Simulation summary

crystal & symmetry & case & theory & result \\
\hline
MnFe3Co (1 1 0) & Imm2, orthorhombic & 7.9 Å thin film & PET-OMat-S (machine-learned potential) & surface energy 2.3 J/m2 \\
Sr2SbBr & R-3m & (11-20) surface, 7.1 Å film & HSE12 & calculated smallest direct gap 1.097 eV \\
Ir3NiB3 & R-3 & neutral Ni-on-Ir antisite, 28-atom cell & r²SCAN & density of states within about 0.4 eV of the Fermi level 0.355 states/eV per atom \\
ZrAl8B18 & C2/m, monoclinic & closely spaced dopants & r²SCAN & shortest distance between the two Zr atoms 3.003 Å \\